Calculated properties

| Crystal | Symmetry | Method | Remark | Net moment [μB/atom] |
|---|---|---|---|---|
| Zr2Re3Ru | P63/mmc | GGA-PBE | - | 0.00 |
| NiF3 (nickel(III) fluoride) | P212121 | r2SCAN+U | - | 0.25 |
| Ga2(NH2)F5 | C2 | r2SCAN+rVV10 | - | 0.00 |
| LiMgBN2 | I-4m2 | HSE06 hybrid DFT | - | 0.00 |
| KLaMg7As6 | R3 | r2SCAN meta-GGA | - | 0.00 |
| Cr2GeS4 | Ima2 | r2SCAN meta-GGA | - | 0.86 |
| Yb2NiH6 | I4/mmm | r2SCAN meta-GGA | - | 0.00 |
| Na2BaSe2 | P-3m1 | r2SCAN+rVV10 | - | 0.00 |
| Cs2Np2F13 | P-3 | r2SCAN meta-GGA | - | 0.00 |
| Zr3Co4Sn3 | Imm2 | r2SCAN+rVV10 | - | 0.00 |
| KYMn2Te4 | Cm | r2SCAN meta-GGA | - | 0.00 |
| Sr2ZnP2 | Cmc21 | LAK | - | 0.00 |
| Ba3FeO5 | Cm | r2SCAN+U | the magnetic order is undecided | 0.44 |
| PdTeI | P42/mmc | r2SCAN+rVV10 | - | 0.00 |
| Mo2HF7 | I41md | r2SCAN+U | - | 0.00 |
| CaMnO3 (calcium manganese oxide) | R-3c | r2SCAN meta-GGA | - | 0.00 |